## Ba2N (R-3m, rhombohedral)
GGA-PBE results
density of states within about 0.2 eV of the Fermi level: 0.652 states/eV per atom
mean Fermi velocity: 2.782 10⁵ m/s